crystal & symmetry & method & bulk modulus [GPa] \\
\hline
CrFeAs & #189 & r2SCAN & 79 \\